## Pt6Ni2Al, (001)-oriented slab, ~8 Å thick, indexed on the ordered crystal's axes, outermost Pt replaced by Ir
r²SCAN results
remark: doubtful
E_vac − EF: 5.1 eV

## IrNiCu4 in P4/mmm, No. 123, (101) face, film 10.1 angstroms in thickness
PBEsol results
E_vac − EF: 4.9 eV

## PtPd8Sn2, (001)-oriented slab, ~12 Å thick, indexed on the ordered crystal's axes, outermost Pd replaced by Cu
HSE06 results
E_vac − EF: 4.3 eV

## Sc7Ge2Te2 in Imm2, No. 44, (010) face, film 6.9 angstroms in thickness
HSE06 results
E_vac − EF: 3.9 eV

## TaB2 in I4_1/amd, No. 141, (100) face, film 4.8 angstroms in thickness
BEEF-vdW results
E_vac − EF: 5.4 eV
experiment: TaB2 (P6/mmm): work function = 4.09 eV (298 K)

## Ba2Sr6Ca in C2/m, (100) surface, 18.7 Å film
LDA results
E_vac − EF: 0.9 eV

## Mg2FeGa3 in Cmcm, (110) surface, 9.0 Å film
r²SCAN results
E_vac − EF: 3.9 eV

## Nb5Se4 in I4/m, No. 87, (101) face, film 12.9 angstroms in thickness
HSE06 results
E_vac − EF: 3.8 eV

## SrCrMn2F8 in Cmmm, (100) surface, 3.5 Å film
r²SCAN results
remark: not the ground state
E_vac − EF: 3.9 eV

## MoNi2Si2 in P4/mbm, No. 127, (100) face, film 13.4 angstroms in thickness
HSE06 results
E_vac − EF: 5.2 eV

## Ca2BiS in R-3m, No. 166, (11-20) face, film 6.0 angstroms in thickness
PBEsol results
E_vac − EF: 2.3 eV

## Sr3In2Sn2 in Immm, (010) surface, 9.8 Å film
PBEsol results
E_vac − EF: 3.2 eV

## CrMoCN in P-3m1, No. 164, (11-20) face, film 5.5 angstroms in thickness
r²SCAN results
remark: doubtful
E_vac − EF: 4.2 eV

## CaMg3Zn in P2_1/m, No. 11, (001) face, film 7.8 angstroms in thickness
HSEsol results
E_vac − EF: 3.2 eV

## Pt3In2Sb in Cmcm, No. 63, (010) face, film 10.6 angstroms in thickness
HISS results
E_vac − EF: 4.4 eV

## Sc2ZrNiAu2Al3 in Amm2, No. 38, (010) face, film 18.7 angstroms in thickness
MS1 results
E_vac − EF: 3.8 eV

## ZrNiAuAl, (10-10)-oriented slab, thickness t ≈ 11 Å
OFR2 results
E_vac − EF: 3.8 eV

## In3Se2S2 in C2/m, No. 12, (001) face, film 6.6 angstroms in thickness
r2SCAN+SOC results
E_vac − EF: 4.7 eV

## La3Pd2Si2N3 in I4/mmm, No. 139, (100) face, film 5.8 angstroms in thickness
r2SCAN+SOC results
E_vac − EF: 2.7 eV

## Zr2TiSi2 in P4/mbm, No. 127, (100) face, film 10.2 angstroms in thickness
LDA results
E_vac − EF: 3.7 eV

## Ti5MoCu2 in I4/mmm, No. 139, (100) face, film 11.1 angstroms in thickness
LDA results
E_vac − EF: 4.3 eV

## MgZrZn2, (110)-oriented slab, ≈9 Å thick, Mg → Li substitution at the outermost Mg sites
PBEsol results
E_vac − EF: 3.8 eV

## Ni6GaAl5 in Cmmm, (010) surface, 12.2 Å film
r²SCAN results
E_vac − EF: 4.8 eV

## Zr4NbPd3, (110)-oriented slab, ≈7 Å thick, Pd → Ni substitution at the outermost Pd sites
HISS+SOC results
E_vac − EF: 3.9 eV

## ordered Ba0.5Sr0.5Au2 in Immm, No. 71, (100) face, film 9.5 angstroms in thickness
BEEF-vdW results
E_vac − EF: 3.5 eV

## SrCaPtAu, (110)-oriented slab, ≈8 Å thick, Au → Ag substitution at the outermost Au sites
PBEsol results
remark: doubtful: the k-mesh, or the interpolation on it, may be too coarse
E_vac − EF: 2.9 eV

## ZrCoBC in P4/nmm, No. 129, (100) face, film 8.4 angstroms in thickness
PBEsol results
E_vac − EF: 4.4 eV

## MnCuGa in P6_3/mmc, No. 194, (11-20) face, film 8.2 angstroms in thickness
r²SCAN results
E_vac − EF: 4.7 eV

## VMo6 in R-3m, (0001) surface, 12.6 Å film
SCAN+rVV10 results
E_vac − EF: 4.1 eV

## Au4Cu2Zn3 in C2/m, No. 12, (010) face, film 7.6 angstroms in thickness
r2SCAN+SOC results
E_vac − EF: 4.6 eV

## NbMo2Al8, (100)-oriented slab, ~14 Å thick, indexed on the ordered crystal's axes, outermost Al replaced by Ti
HSE06 results
E_vac − EF: 3.7 eV

## CoNi2Zn in I4/mmm, No. 139, (100) face, film 3.5 angstroms in thickness
r²SCAN results
E_vac − EF: 4.6 eV